Task: estimate the GGA-PBEsol result for MgZrPd2 (Cmmm) (+3% biaxial strain in the (100) plane).
Answer: average DOS within approximately ±0.2 eV of the Fermi level 0.682 states/eV per atom, energy relative to the unstrained structure 13.13 meV per atom and average of the two in-plane principal stresses (tension taken as positive) 3.723 GPa

Q: What does GGA-PBEsol give for wolframite-type ScTaO4 (+1.2% axial strain in the [010] direction) (remark: doubtful)?
A: The electron effective mass is 1.91 m0.

Q: What does r2SCAN+SOC give for Nb2W2CN2 (C2) (C2 ordered phase) (remark: doubtful: it includes the strain energy of another functional's geometry)?
A: The energy difference ΔE with respect to the Imm2 ordered configuration is -13.98 meV per atom.

Task: estimate the r²SCAN result for Ir2Rh4Al3Ge3 (Pmmm).
Answer: mean atomic volume 13.8 Å³/atom

Q: What does GFN1-xTB (tight binding) give for WPt7 (I4/mmm)?
A: The lowest ω_opt(Γ) (< 0 if imaginary) is -61.00 cm⁻¹.

Q: What does SCAN+rVV10 give for LaCo12B6 (R-3m)?
A: The magnetization M is 0.47 μ_B/atom.
When it is measured, the saturation moment per atom is 0.285 μB (5 K, at 5 T).

Task: estimate the evGW0@r2SCAN result for Cd3Zn2Se3Te2 (Cm).
Answer: calculated E_gap 1.57 eV

Q: What does r²SCAN give for Zn2Sb2O7 (C2/m)?
A: The average distance from the Sb site to its 4 nearest neighbors is 1.910 Å.

Task: estimate the HSE result for NbCu2Co (P4/mmm) (remark: without LO-TO splitting).
Answer: highest optical phonon frequency at Γ 246 cm⁻¹

Task: estimate the LDA result for NiFe (P4/nmm).
Answer: magnetization M 1.45 μ_B/atom
In experiments on Fe0.5Ni0.5 (alloy, Fm-3m), the saturation moment per atom is 1.56 μB (single crystal, 300 K, disordered, volume magnetization).

Task: estimate the MACE-MPA-0+D3(BJ) (machine-learned potential) result for SnS2 (P42/nmc).
Answer: Voigt–Reuss–Hill shear modulus 13.14 GPa, Young's modulus E in the Hill approximation 34.28 GPa, second-order elastic constant C11 83.63 GPa, second-order elastic constant C12 12.15 GPa, second-order elastic constant C13 20.90 GPa and second-order elastic constant C33 25.73 GPa

Q: What does HSE give for CaSeO3 (P21/c)?
A: The calculated smallest direct gap is 6.011 eV.